Computed values

With optB88-vdW//rev-vdW-DF2, we obtain for the reaction Ir(C2H4)2(acac)* → Ir(C2H4)2* + acac* on Ir(111) precovered with 15.5 Zn per nm² (1.61 nm² cell, acac: acetylacetonate) (remark: the same calculation in rev-vdW-DF2 missed its lab check on clean surfaces' barriers; the barrier may be far too high, as the path may not begin at the reactant's lowest pose; the saddle is mainly another motion than the bond's breaking) an E_a from the adsorbed reactant of 0.69 eV and an apparent activation barrier, referenced to the gas-phase reactant of -0.37 eV. Calculations on H2O2* → 2 OH* on Rh(111) with 1.9 EtCp/nm² preadsorbed (1.57 nm² cell) with r2SCAN+rVV10//rev-vdW-DF2 (remark: the same calculation in rev-vdW-DF2 missed its lab check on clean surfaces' barriers; the slab's lower magnetic state isn't used; the top lies below the separated reactants or products) yield an E_a from the adsorbed reactant of -0.03 eV and a reverse activation energy relative to the separately adsorbed products of 3.17 eV. With r2SCAN+rVV10//rev-vdW-DF2, we obtain for the reaction H2O* → OH* + H* on Ru(0001) precovered with 2.9 PF3 per nm² (1.02 nm² cell) (remark: the same calculation in rev-vdW-DF2 missed its lab check on clean surfaces' barriers) an E_a from the adsorbed reactant of 0.94 eV, a reverse activation energy relative to the separately adsorbed products of 1.40 eV and a ΔE_TS relative to the clean surface (gas-phase reference for both) of -0.04 eV. With r2SCAN+rVV10//rev-vdW-DF2, we obtain for the decomposition of surface-bound HCOOH to surface-bound CHOH and O on Mo(110) with 2.7 coadsorbed CH2CHCH2 per nm² (1.12 nm² cell) (remark: the same calculation in rev-vdW-DF2 missed its lab check on clean surfaces' barriers) an E_a from the adsorbed reactant of 0.45 eV and a ΔE_TS relative to the clean surface (gas-phase reference for both) of 0.25 eV. With optB88-vdW//rev-vdW-DF2, we obtain for the reaction SiH4* → SiH3* + H* on Si-terminated MnP-type RhSi(011) (axes b < a < c) precovered with 8.8 Cl per nm² (1.58 nm² cell) (remark: the same calculation in rev-vdW-DF2 missed its lab check on clean surfaces' barriers; the saddle is mainly another motion than the bond's breaking) an E_a from the adsorbed reactant of 0.41 eV and a reverse activation energy relative to the separately adsorbed products of 1.14 eV. With rev-vdW-DF2, we obtain for the reaction AlH3(N(CH3)3)* → AlH2(N(CH3)3)* + H* on Al-terminated γ-TiAl(110) precovered with 7.3 Br per nm² (1.37 nm² cell) (remark: this method missed its lab check on clean surfaces' barriers; the surface itself rearranges; the layer rearranges into a lower form than its reference; an adsorbed state may be short-lived; it may split as it lands; the layer has a lower arrangement that the search missed; counts from the reactant's rearranged layer; the top may be too high, as its layer is in a higher form than the reactant's; may include a further rebuilding of the surface) an E_a from the adsorbed reactant of 0.22 eV. Calculations on the reaction CH3N* → CH3* + N* on Al-terminated Ni2Al3(10-11) with RPBE//rev-vdW-DF2 yield an E_a from the adsorbed reactant of 1.52 eV. Calculations on the decomposition of AlH(CH3)2* to AlH(CH3)* + CH3* on amidinate-covered Al/Ni-terminated NiAl(110) at 1.2 iPr-amd/nm² (1.64 nm² cell, iPr-amd: N,N'-diisopropylacetamidinate) with optB88-vdW//rev-vdW-DF2 (remark: the same calculation in rev-vdW-DF2 missed its lab check on clean surfaces' barriers) yield an E_a from the adsorbed reactant of 0.50 eV, a reverse activation energy relative to the separately adsorbed products of 0.14 eV and an apparent activation barrier, referenced to the gas-phase reactant of -1.26 eV. Calculations on the reaction SiH2N(CH3)2* → SiHN(CH3)2* + H* on Co/Si-terminated CoSi2(110) with RPBE//rev-vdW-DF2 (remark: the top lies below the separated reactants or products) yield an E_a from the adsorbed reactant of -0.27 eV. Calculations on the reaction RuH2(PF3)4* → RuH(PF3)4* + H* on Al/Ru-terminated RuAl(110) with rev-vdW-DF2 (remark: this method missed its lab check; a pose with a barely broken bond is lower; an earlier saddle may be higher; further bonds break past the saddle; the top lies below the separated reactants or products) yield an E_a from the adsorbed reactant of -0.03 eV. With r2SCAN+rVV10//rev-vdW-DF2, we obtain for the reaction Hf(N(CH3)2)2Cp(NH)* → Hf(N(CH3)2)2CpN* + H* on Hf/N-terminated HfN(100) (remark: the same calculation in rev-vdW-DF2 missed its lab check) an E_a from the adsorbed reactant of 2.23 eV. Calculations on the breakup of surface-bound CH2C into an adsorbed CHC fragment and one hydrogen adatom on the scandium/silicon-terminated (010) face of ScSi (c the shortest axis, b the longest) with optB88-vdW//rev-vdW-DF2 (remark: the same calculation in rev-vdW-DF2 missed its lab check) yield an E_a from the adsorbed reactant of 0.89 eV. Calculations on the reaction PtCl2(CO)2* → PtCl2(CO)* + CO* on Si-terminated PtSi(011) (axes b < a < c) precovered with 15.8 Si per nm² (1.58 nm² cell) with optB88-vdW//rev-vdW-DF2 (remark: the same calculation in rev-vdW-DF2 missed its lab check on clean surfaces' barriers; the surface itself rearranges; an adsorbed state may be short-lived; the search may have missed a lower arrangement of the layer; only an estimate, as no saddle converged) yield an E_a from the adsorbed reactant of 0.49 eV. With rev-vdW-DF2, we obtain for dissociation of adsorbed AlClI into AlCl* and I* on Al-terminated ZrAl3(110) (D0₂₃ structure) (remark: this method missed its lab check) an E_a from the adsorbed reactant of 0.12 eV.